DFT results

Crystal	Space group	Case	Functional	Remark	Substitutional energy [eV]
Zn2SiO4-V	Imma	Bi substituting for Si, 1 in 4	BLYP	doubtful: it includes the strain energy of another functional's geometry	6.41
RuO₂ (ruthenia)	Pa-3, No. 205	substitutional Si impurity at the Ru site, 1 in 8	HSE	-	-3.03